Computed values

| Compound | Space group | System | Functional | Remark | Result |
|---|---|---|---|---|---|
| Ba2Au3Si | Pmm2, No. 25 | Ag dopant on an Au site (Ag_Au) (next to 2 Si), 1-in-12 replacement | r2SCAN+rVV10+SOC | - | density of states N(E) averaged over approximately E_F ± 0.4 eV 0.527 states/eV per atom |
| TlHBr2 | I4/mcm | (100) surface, 14.7 Å film | LDA | - | calculated band-gap energy 2.68 eV |
| M'-type gadolinium tantalate | - | - | SevenNet-l3i5 (machine-learned potential) | - | E_form -3.23 eV per atom |
| Pd2InAl | - | (110) film, about 9 Å thick, with Ga for the outermost Al | HSE06 | - | calculated band-gap energy 0.00 eV |
| TiTaO4 | P2/c, No. 13 | (001) face, slab thickness = 5.0 Å | r²SCAN | - | mean nearest-neighbour (NN) spacing 1.887 Å; film thickness t from the outermost nuclear positions 4.067 Å; min. internuclear distance 1.876 Å |
| In2GaBSb4 | Pm, No. 6 | - | LDA | - | calculated band-gap energy 0.00 eV |
| Ni2Ge3O8 | C2/m, No. 12 | - | LDA | - | net spin moment 0.31 Bohr magnetons per atom |
| HfTa4Nb2C7 | P-1 | neutral H interstitial, 28-atom cell | r²SCAN | - | density of states N(E) averaged over approximately E_F ± 0.4 eV 0.264 states/eV per atom |
| ZnAl4As4Se | R3m, No. 160 | - | HSE06 | - | calculated band-gap energy 2.14 eV |
| AgLiCdSiS4 | I-4, No. 82 | - | MGGAC | - | threshold energy for strong absorption (10 per micrometer) 4.059 eV; R at 589 nm 15.18 %; index of refraction n for 589 nm light 2.277; k at 589 nm 0.000; index of refraction n for 193 nm light 2.439; k at 193 nm 1.257 |
| Mg4GaSn3 | P4/mmm, No. 123 | - | HSE06 | doubtful | density of states N(E) averaged over approximately E_F ± 0.4 eV 0.390 states/eV per atom |
| CaGa2Sn | Pnma | Bi substituting for Sn, 1 in 8 | LDA | doubtful | density of states N(E) averaged over approximately E_F ± 0.4 eV 0.298 states/eV per atom |